Nb4Ge3 (No. 15)
functional: r2SCAN meta-GGA
computed band gap: 0.00 eV

La2Ni2Se5 (No. 84)
functional: r2SCAN+rVV10
computed band gap: 0.58 eV

Hf3Si5 (No. 63)
functional: r2SCAN meta-GGA
computed band gap: 0.00 eV

V(AsO4)F (No. 19)
functional: r2SCAN+U+rVV10
computed band gap: 1.16 eV

MgBe3O4 (Cmc21)
functional: HSE06 hybrid DFT
computed band gap: 6.40 eV

Ta2NbO8 (P2)
functional: HSE06 hybrid DFT
computed band gap: 3.73 eV

SrCoN (No. 139)
functional: r2SCAN meta-GGA
computed band gap: 0.10 eV

PtO(NO3)2 (No. 14)
functional: HSE06+D3
computed band gap: 3.23 eV